r²SCAN+U predicts that Fe5SiO8 in P21/c has a heat of formation of -1.91 eV/atom.
DFT-r2SCAN predicts that Al₈SbP₇ in F-43m has a heat of formation of -0.64 eV/atom.